TiGeO4 in I-4m2, #119, -2% (001) biaxial strain; HSE06; computed bandgap: 4.17 eV
C3GeSi6 in R3m, #160; r2SCAN; computed bandgap: 0.00 eV
BiPO4 in Cmcm, #63, at p = 4 GPa; PBE0; computed bandgap: 5.94 eV; vs measured: BiPO4 (phase not stated) at ambient pressure: band gap = 3.85 eV
RbMgRhCl6 in P312, #149; GW (G0W0@HSE06); computed bandgap: 5.03 eV
FeGa2Al6 in P-62m, #189; r2SCAN; V/N: 15.4 Å³ per atom
Cs5F4Cl in C2/m; r2SCAN; static dielectric constant ε0: 10.0
MgZnSi2Sb4 in I-4; PET-MAD-S 1.6 (machine-learned potential); formation energy from the elements: -0.06 eV/atom
HgZnSSe in R3m, #160; r2SCAN; V/N: 24.3 Å³ per atom
Ca2MnO3 in P-3m1, #164; PBEsol; formation energy from the elements: -2.40 eV/atom
BaMgO2 in P4/nmm, #129; HSE06; formation energy from the elements: -2.69 eV/atom
RbHI2 in C2/c, #15; rVV10 (remark: without LO-TO splitting); highest optical phonon frequency at Γ: 779 cm^-1
SrSi2 in P63/mmc; PBEsol; B0: 59 GPa; vs measured: SrSi2 (SrSi2 type, P4332): bulk modulus = 50.3 GPa